Simulation summary

As measured, CuSbSe2 (Pnma) has an electron affinity of 3.84 eV (hydrazine solution-processed film, from valence band edge plus gap). DFT-PBE predicts that a (010) slab of příbramite (CuSbSe2) (thickness t = 10.1 Å) has a conduction band minimum below the vacuum level of 4.42 eV. DFT-PBEsol predicts that MnZrO3 in R3c (remark: not the ground state) has a maximum local spin moment of 4.292 μ_B. MEAM (force field) gives a (110) slab of MnFeNi in I4mm (thickness t = 3.4 Å) a specific surface energy of 1.93 J/m2. PBE+D3(BJ) predicts that a freestanding sheet of ZrSSe in C2/m (2-layer slab) has an ionization potential of 5.74 eV. DFT-PBE predicts that In substituting for Ag (site 1 of 2) in 4H-Ag in P63/mmc (1 in 36) (remark: doubtful) has an electronic density of states near the Fermi level (within about 0.4 eV) of 0.227 states/eV per atom. DFT-PBEsol gives InScZnO4 in R3m a CBM effective mass of 0.26 m₀. rSCAN predicts that a (010) slab of BiSbSe3 in Cc (thickness t = 7.5 Å) has a calculated direct band gap of 1.422 eV. DFT-PBE gives Al2AsSb in P3m1 an a of 4.219 angstrom and a lattice parameter c of 6.955 angstrom. WC gives ScAl2GaO6 in R3 a calculated band gap of 4.33 eV. DFT-r2SCAN gives a (11-20) slab of Cd2PI in P3m1 (thickness t = 4.3 Å) a mean nearest-neighbor separation of 2.554 angstrom, a slab thickness between the outermost nuclei of 3.013 angstrom and a shortest nearest-neighbor distance of 2.448 angstrom. DFT-r2SCAN gives a (11-20) slab of Zr2CN in R-3m (thickness t = 6.5 Å) a mean nearest-neighbor separation of 2.156 angstrom, a slab thickness between the outermost nuclei of 4.833 angstrom and a shortest nearest-neighbor distance of 2.144 angstrom. DFT-PBE predicts that C11b NbSi2 in I4/mmm has an electronic density of states near the Fermi level (within about 0.2 eV) of 0.313 states/eV per atom and a mean Fermi speed of 6.699 10⁵ m/s.